3C-SiC (space group F-43m), interstitial N, neutral, 1 unpaired electron
functional: PBEsol (partly with r²SCAN force constants) + T-matrix and Boltzmann transport
remark: the same calculation in r2SCAN missed its lab check; leaves out scattering by the defect's spin or reorientation; may not be converged in the phonon mesh; from a small supercell, whose images affect the defect strongly; rough, as its distortion may be an artifact of one k-point
critical defect concentration for a 10% drop in κ$_L$ at 300 K: 2.5e+18 per cm³
critical defect concentration for a 50% drop in κ$_L$ at 300 K: 5.5e+19 per cm³

cubic BAs (space group F-43m), interstitial Li, charge +1, no free-carrier scattering
functional: r²SCAN + T-matrix and Boltzmann transport
remark: this method missed its lab check on dopants that give free carriers
critical defect concentration for a 10% drop in κ$_L$ at 300 K: 1.6e+18 per cm³
critical defect concentration for a 50% drop in κ$_L$ at 300 K: 1.8e+19 per cm³

GaP, nitrogen substituting for phosphorus (N$_{P}$), uncharged
functional: r²SCAN + T-matrix and Boltzmann transport
remark: this method missed its lab check
critical defect concentration for a 10% drop in κ$_L$ at 300 K: 3.2e+19 per cm³
critical defect concentration for a 50% drop in κ$_L$ at 300 K: 4.9e+20 per cm³

wurtzite AlN (space group P63mc), K on Al's site, charge -2, no free-carrier scattering, averaged over directions
functional: PBEsol (partly with r²SCAN force constants) + T-matrix and Boltzmann transport
remark: the same calculation in r2SCAN missed its lab check on dopants that give free carriers; the defect's scattering is probably a little low
critical defect concentration for a 10% drop in κ$_L$ at 300 K: 2.5e+18 per cm³
critical defect concentration for a 50% drop in κ$_L$ at 300 K: 4.3e+19 per cm³

MgO, arsenic substituting for oxygen (As$_{O}$), uncharged, spin magnetic moment 1 μ$_B$
functional: HSE06 (partly with r²SCAN force constants) + T-matrix and Boltzmann transport
remark: the same calculation in r2SCAN missed its lab check; leaves out scattering by the defect's spin or reorientation
critical defect concentration for a 10% drop in κ$_L$ at 300 K: 1.1e+19 per cm³
critical defect concentration for a 50% drop in κ$_L$ at 300 K: 1.8e+20 per cm³

alpha-Ga$_2$O$_3$ (space group R$\bar{3}$c, #167), antimony substituting for gallium (Sb$_{Ga}$), direction-averaged, defect charge +2, carrier-phonon scattering not included
functional: PBEsol (partly with r²SCAN force constants) + T-matrix and Boltzmann transport
remark: the same calculation in r2SCAN missed its lab check on dopants that give free carriers; the defect's scattering is probably a little low
critical defect concentration for a 10% drop in κ$_L$ at 300 K: 1.7e+20 per cm³

ZnInGaO$_4$ (space group R3m, #160), arsenic substituting for zinc (As$_{Zn}$), ordered host, defect charge +3, carrier scattering of phonons omitted, direction-averaged
functional: HSE06 (partly with r²SCAN force constants) + T-matrix and Boltzmann transport
remark: the same calculation in r2SCAN missed its lab check on dopants that give free carriers; the defect's scattering is probably a little low; the real, disordered material conducts heat much less well
critical defect concentration for a 10% drop in κ$_L$ at 300 K: 1.5e+19 per cm³
critical defect concentration for a 50% drop in κ$_L$ at 300 K: 3.2e+20 per cm³

cubic diamond (C), substitutional oxygen atom (O$_{C}$), +2 charge state, excluding phonon scattering by free carriers
functional: PBEsol (partly with r²SCAN force constants) + T-matrix and Boltzmann transport
remark: the same calculation in r2SCAN missed its lab check on dopants that give free carriers; from a small supercell, whose images affect the defect strongly
critical defect concentration for a 10% drop in κ$_L$ at 300 K: 2.6e+18 per cm³
critical defect concentration for a 50% drop in κ$_L$ at 300 K: 4e+19 per cm³

beta-Si$_3$N$_4$, sodium substituting for silicon (Na$_{Si}$), direction-averaged, defect charge -3, carrier-phonon scattering not included
functional: HSE06 (partly with r²SCAN force constants) + T-matrix and Boltzmann transport
remark: the same calculation in r2SCAN missed its lab check on dopants that give free carriers; the defect's scattering is probably a little low; this method makes the pure crystal's conductivity far too high; a defect's relative effect may be much too large
critical defect concentration for a 10% drop in κ$_L$ at 300 K: 2.4e+18 per cm³
critical defect concentration for a 50% drop in κ$_L$ at 300 K: 3.3e+19 per cm³

α-Al2O3 (space group R-3c), Mo on Al's site, charge +3, no free-carrier scattering, averaged over directions
functional: PBEsol (partly with r²SCAN force constants) + T-matrix and Boltzmann transport
remark: the same calculation in r2SCAN missed its lab check on dopants that give free carriers; the defect's scattering is probably a little low; may not be converged in the phonon mesh
critical defect concentration for a 10% drop in κ$_L$ at 300 K: 1.7e+19 per cm³
critical defect concentration for a 50% drop in κ$_L$ at 300 K: 2.7e+20 per cm³

GaAs, germanium substituting for arsenic (Ge$_{As}$), -1 charge state, excluding phonon scattering by free carriers
functional: HSE06 (partly with r²SCAN force constants) + T-matrix and Boltzmann transport
remark: the same calculation in r2SCAN missed its lab check on dopants that give free carriers; the defect's scattering is probably a little low; the change in the bonds probably reaches beyond the atoms calculated
critical defect concentration for a 10% drop in κ$_L$ at 300 K: 1.6e+20 per cm³

rutile SnO2 (space group P42/mnm), vacancy on O's site, neutral, averaged over directions
functional: HSE06 (partly with r²SCAN force constants) + T-matrix and Boltzmann transport
remark: the same calculation in r2SCAN missed its lab check; a lower structure may have been missed; this charge state may not be the stable one
critical defect concentration for a 10% drop in κ$_L$ at 300 K: 1e+19 per cm³
critical defect concentration for a 50% drop in κ$_L$ at 300 K: 1.8e+20 per cm³

zincblende BN, zirconium substituting for boron (Zr$_{B}$), +1 charge state, excluding phonon scattering by free carriers
functional: r²SCAN + T-matrix and Boltzmann transport
remark: this method missed its lab check on dopants that give free carriers; the defect's scattering is probably a little low
critical defect concentration for a 10% drop in κ$_L$ at 300 K: 2.5e+18 per cm³
critical defect concentration for a 50% drop in κ$_L$ at 300 K: 4.1e+19 per cm³

baddeleyite (ZrO$_2$), nitrogen substituting for oxygen (N$_{O}$), three-coordinate oxygen site, charge state -1, without electron-phonon scattering, orientationally averaged
functional: r²SCAN + T-matrix and Boltzmann transport
remark: this method missed its lab check on dopants that give free carriers; the defect's scattering is probably a little low; the host's anharmonic force constants fit less well than usual
critical defect concentration for a 10% drop in κ$_L$ at 300 K: 5.9e+20 per cm³

GaN, tin substituting for gallium (Sn$_{Ga}$), direction-averaged, defect charge +1, carrier-phonon scattering not included
functional: HSE06 (partly with r²SCAN force constants) + T-matrix and Boltzmann transport
remark: the same calculation in r2SCAN missed its lab check on dopants that give free carriers; the defect's scattering is probably a little low
critical defect concentration for a 10% drop in κ$_L$ at 300 K: 1.9e+19 per cm³
critical defect concentration for a 50% drop in κ$_L$ at 300 K: 2.8e+20 per cm³